gaseous RuCl2(NH2)⁺, triplet, cation of: amidodichlororuthenium
functional: r2SCAN-D4//ωB97X-D3(BJ)
electronic energy of the quintet relative to the triplet: 0.27 eV

wurtzite AlN(0001) thin-film capacitor with its top and bottom W(110) electrodes shorted together, 12 cation planes thick, bcc W strained to fit the film, abrupt single-domain model, planes counted from the interface that the polarization points away from
functional: r2SCAN+rVV10
remark: not checked against measurements
out-of-plane polar cation–anion displacement δ_z in cation plane 7: 0.60 Å
out-of-plane polar cation–anion displacement δ_z in cation plane 8: 0.60 Å
out-of-plane polar cation–anion displacement δ_z in cation plane 9: 0.59 Å
out-of-plane polar cation–anion displacement δ_z in cation plane 10: 0.59 Å
out-of-plane polar cation–anion displacement δ_z in cation plane 11: 0.60 Å
out-of-plane polar cation–anion displacement δ_z in cation plane 12: 0.63 Å

methylated amorphous SiO2 (a model of SiOCH), with 2.8 Si-CH3 and 1.4 OH per nm², reaction O-H* + SiMe(NMe2)3 → O-SiMe(NMe2)2* + HNMe2 (SiMe(NMe2)3 = tris(dimethylamino)(methyl)silane), 1.45 nm² cell, gas at 10 Pa
functional: transition-state theory on ωB97M-V//r2SCAN+rVV10
remark: r2SCAN+rVV10 missed its lab check on sticking probabilities; one patch of a glass that a learned potential made; the slab may have a lower form
Arrhenius activation energy at 250 °C, relative to the adsorbed state: 0.61 eV
log10 of the rate constant from the adsorbed state in s⁻¹ at 250 °C: 4.7
log10 of the rate constant of the reverse reaction in s⁻¹ at 250 °C: -2.5
log10 of the reaction probability at 250 °C: -6.1

initially bare (10-10) surface of GaN after replacing 3.0 N per nm² with 3 Cl each, reaction N(surface) + 3/2 Cl2(g) → 3 Cl(surface) + 1/2 N2(g), in-plane supercell area: 0.99 nm2
functional: r2SCAN+rVV10
remark: not checked against measurements; a rebuilt layer, which a real surface needn't reach
average reaction energy from zero to this coverage: -5.76 eV

cation-codoped polar orthorhombic HfO₂ containing Lu (6.25% of cation sites) and Ta (6.25% of cation sites), zero external stress, random alloy modelled by one Hf₂₈Lu₂Ta₂O₆₄ SQS
functional: LDA
remark: not checked against measurements
average high-frequency dielectric constant ε_∞: 5.20

beryllium selenide (F-43m, cubic), (110) APB with an in-plane rigid-body translation, after a lateral shift from the ideal structure
functional: PBEsol on r2SCAN geometries
remark: not checked against measurements
planar fault energy: 650 mJ/m²

In-Ga-Zn oxide (amorphous, 1:1:2 metal atomic ratio), O atom (neighbours Ga at 1.88 Å (which has 4 O), Zn at 1.99 Å (5 O), Zn at 2.18 Å (4 O), In at 2.23 Å (6 O); 2.59 Å from the defect) at interstitial H (charge -1; as H on metal; nearest metals Zn at 1.7 Å, In at 2.1 Å, Zn at 2.3 Å, Ga at 2.6 Å and In at 3.2 Å)
functional: r2SCAN ΔSCF
remark: not checked against measurements; a learned potential made the glass; usually not the lowest form at this charge; without the cell's charged background, about 0.2 eV higher per unit of positive charge
O 1s XPS binding energy shift vs. the mean over O atoms in the defect-free film: 0.04 eV

the reaction Mo(CH2CHCH2)Cp(CO)2* + O* → Mo(cyclo[CCHCHCHCH])(CH2CHCH2)(CO)2* + OH* on Mo(111)
functional: rev-vdW-DF2
remark: this method puts whole depositions too far uphill
energy change of the surface reaction, each species adsorbed on its own: -0.45 eV

clean (001)-oriented Si₀.₇₅Ge₀.₂₅ surface with a 2×1 surface unit cell, reaction Si2H6(g) → Si2H5* + H* (dissociative adsorption) at the two atoms of one dimer (bare Si and bare Si), 2.41 nm² simulation cell
functional: transition-state theory on HSE06-D3(BJ)//r2SCAN+rVV10
remark: r2SCAN+rVV10 missed its lab check on barriers; one random arrangement of the alloy
log₁₀ of the rate of crossing the barrier from the gas, per free site, in s⁻¹, at p = 1 Torr and T = 600 °C: 4.1
log₁₀ of the rate of crossing the barrier from the gas, per free site, in s⁻¹, at p = 1 Torr and T = 800 °C: 3.6
log₁₀ of the rate of crossing the barrier from the gas, per free site, in s⁻¹, at p = 1 Torr and T = 1000 °C: 3.3
log10 of the surface reaction rate constant in s⁻¹, starting from the adsorbed state, at 400 °C: 9.9
log10 of the surface reaction rate constant in s⁻¹, starting from the adsorbed state, at 600 °C: 10.2
log10 of the surface reaction rate constant in s⁻¹, starting from the adsorbed state, at 800 °C: 10.5

the gas-phase ligand exchange MoBr4 + SiH2Cl2 → MoBr3Cl + SiH2BrCl
functional: transition-state theory with Eckart tunneling on PW6B95-D3(BJ)//ωB97X-D3(BJ)
remark: not checked against measurements
decadic logarithm of the reaction rate constant in cm³ per molecule per second at 100 °C in the high-pressure limit: -25.2
decadic logarithm of the reaction rate constant in cm³ per molecule per second at 200 °C in the high-pressure limit: -22.9
decadic logarithm of the reaction rate constant in cm³ per molecule per second at 300 °C in the high-pressure limit: -21.4
decadic logarithm of the reaction rate constant in cm³ per molecule per second at 400 °C in the high-pressure limit: -20.3

In-Ga-Zn oxide (amorphous, 1:2:1 metal atomic ratio), Ga atom (bonded to 5 O; 2.99 Å from the defect) at an O vacancy holding two H (charge 0; as two H on metals; the missing O was bonded to 1 Ga and 3 Zn; nearest metals Zn at 1.7 Å, Zn at 1.9 Å, Zn at 1.9 Å, Ga at 2.4 Å and In at 3.5 Å)
functional: HSE06 on r2SCAN geometries
remark: such values missed their lab check; a learned potential made the glass; includes a lasting rearrangement of the glass
⁷¹Ga NMR quadrupolar coupling parameter C_Q: 14.5 MHz

amorphous In-Ga-Zn oxide (In:Ga:Zn = 1:3:2), O atom (bonded to 1 In and 3 Zn at 1.96 to 2.11 Å), defect-free, quenched sample 3
functional: HSE06 on r2SCAN geometries
remark: such values missed their lab check; a learned potential made the glass; the sign means little, as η is near 1
nuclear quadrupole coupling constant C_Q of ¹⁷O: -1.98 MHz